[LDA + Landauer transport] Mn at the Σ5 (210)[001] symmetric tilt grain boundary in fcc Rh, substituting for Rh, 1.24 solute atoms per nm² (remark: the same calculation in r2SCAN missed its lab check on pure metals' clean boundaries; what a magnetic solute adds depends strongly on the functional; may not be converged): specific resistance added to the clean boundary's = 0.037 fΩ m², specific resistance = 0.353 fΩ m², mean electron reflection probability = 45.3 %, Landauer conductance per area = 1.283 ×10¹⁵ S/m²
[r²SCAN + Landauer transport] O at the (10-13)[1-210] symmetric tilt grain boundary in hcp Ru, interstitial, 1.5 solute atoms/nm² (remark: this method missed its lab check on pure metals' clean boundaries; may not be converged): specific resistance added to the clean boundary's = 0.058 fΩ m², specific resistance = 0.376 fΩ m², mean electron reflection probability = 39.9 %, Landauer conductance per area = 1.060 ×10¹⁵ S/m²
[LAK + Landauer transport] S-decorated Σ13(510)/[001] STGB in bcc-Mo, interstitial, 3.95 solute atoms/nm² (remark: the same calculation in r2SCAN missed its lab check on pure metals' clean boundaries; may not be converged): specific resistance added to the clean boundary's = 0.433 fΩ m², specific resistance = 1.06 fΩ m², mean electron reflection probability = 55.8 %, Landauer conductance per area = 0.5276 ×10¹⁵ S/m²
[r²SCAN + Landauer transport] Σ3 (111) symmetric tilt grain boundary about the [1-10] axis in CsCl-type NiAl, with Mn substituting for Ni, solute coverage 7.04 atoms/nm² (remark: this method missed its lab check on pure metals' clean boundaries; what a magnetic solute adds depends strongly on the functional; may not be converged): specific resistance added to the clean boundary's = 0.752 fΩ m², specific resistance = 1.45 fΩ m², mean electron reflection probability = 61.1 %, Landauer conductance per area = 0.4207 ×10¹⁵ S/m²
[LDA + Landauer transport] Σ3 (112) symmetric tilt grain boundary about the [1-10] axis in CsCl-type RuAl, with Co substituting for Ru, solute coverage 4.59 atoms/nm² (remark: the same calculation in r2SCAN missed its lab check on pure metals' clean boundaries; the solute changed the boundary's structure; what a magnetic solute adds depends strongly on the functional; may not be converged): specific resistance added to the clean boundary's = 0.419 fΩ m², specific resistance = 1.04 fΩ m², mean electron reflection probability = 58.7 %, Landauer conductance per area = 0.5657 ×10¹⁵ S/m²
[PBEsol + Landauer transport] Ti at the Σ3(111)[1-10] coherent twin boundary in fcc Cu, substituted for Cu, areal solute concentration 6.02 atoms/nm² (remark: the same calculation in r2SCAN missed its lab check on pure metals' clean boundaries; the solute hardly binds there; the solute's site lies off the boundary plane; may not be converged): specific resistance added to the clean boundary's = 0.792 fΩ m², specific resistance = 0.819 fΩ m², mean electron reflection probability = 47.7 %, Landauer conductance per area = 0.5829 ×10¹⁵ S/m²
[PBEsol + Landauer transport] S in fcc Ir (at the Σ7 (321)[-111] STGB), substituted for Ir, areal solute concentration 3.62 atoms/nm² (remark: the same calculation in r2SCAN missed its lab check on pure metals' clean boundaries; the solute changed the boundary's structure; may not be converged): specific resistance added to the clean boundary's = 0.016 fΩ m², specific resistance = 0.740 fΩ m², mean electron reflection probability = 59.9 %, Landauer conductance per area = 0.8092 ×10¹⁵ S/m²
[r²SCAN + Landauer transport] Si substituting for Al at the Σ11 (113)[1-10] symmetric tilt grain boundary in L12 Al3Sc, 1.81 solute atoms per nm² (remark: this method missed its lab check on pure metals' clean boundaries; may not be converged): specific resistance added to the clean boundary's = -0.010 fΩ m², specific resistance = 1.73 fΩ m², mean electron reflection probability = 49.7 %, Landauer conductance per area = 0.2877 ×10¹⁵ S/m²
[PBEsol + Landauer transport] F at the symmetric Σ5 (310)[001] tilt GB in W (bcc), interstitial, 3.15 solute atoms/nm² (remark: the same calculation in r2SCAN missed its lab check on pure metals' clean boundaries; may not be converged): specific resistance added to the clean boundary's = 0.32 fΩ m², specific resistance = 1.35 fΩ m², mean electron reflection probability = 56.3 %, Landauer conductance per area = 0.4163 ×10¹⁵ S/m²
[r²SCAN + Landauer transport] interstitial C at the θ-CuAl2 (101)[010] symmetric tilt grain boundary, solute coverage 4.34 atoms/nm² (remark: this method missed its lab check on pure metals' clean boundaries; a lower structure of the clean boundary exists): specific resistance added to the clean boundary's = 0.441 fΩ m², specific resistance = 1.11 fΩ m², mean electron reflection probability = 52.0 %, Landauer conductance per area = 0.4685 ×10¹⁵ S/m²
[LAK + Landauer transport] Ru substituting for Si at the (110) twin boundary in MnP-type NiSi, 2.94 solute atoms per nm² (remark: the same calculation in r2SCAN missed its lab check on pure metals' clean boundaries; may not be converged): specific resistance added to the clean boundary's = 0.64 fΩ m², specific resistance = 1.82 fΩ m², mean electron reflection probability = 52.2 %, Landauer conductance per area = 0.2864 ×10¹⁵ S/m²
[PBEsol + Landauer transport] Si substituting for Ti at the (011) twin boundary in C54 TiSi2, 0.88 solute atoms per nm², with a the shortest axis and c the longest (remark: the same calculation in r2SCAN missed its lab check on pure metals' clean boundaries; may not be converged): specific resistance added to the clean boundary's = 0.202 fΩ m², specific resistance = 0.985 fΩ m², mean electron reflection probability = 37.6 %, Landauer conductance per area = 0.3815 ×10¹⁵ S/m²